First-principles data

Within PBEsol, I substituting for Te in Cu2CdSnTe4 in I-42m (1 in 16) is found to have a computed largest gap near EF of 0.227 eV and a computed highest occupied to lowest unoccupied eigenvalue gap of 0.000 eV.

Within PBEsol, a Sb_Bi center in monoclinic BiSrO2Br in P2_1/m (1 in 6) is found to have a computed largest gap near EF of 3.270 eV and a computed highest occupied to lowest unoccupied eigenvalue gap of 3.270 eV.

A S_O center (next to 4 Al) in CaTi2O4-type Al2MgO4 (2.5% S) was studied in AM05, where its computed largest gap near EF equals 4.602 eV and its computed highest occupied to lowest unoccupied eigenvalue gap equals 4.602 eV.

S substituting for O in tetragonal zircon BiVO4 in I41/amd (1 in 24) was studied in HSE06, where its computed largest gap near EF equals 3.591 eV and its computed highest occupied to lowest unoccupied eigenvalue gap equals 3.591 eV.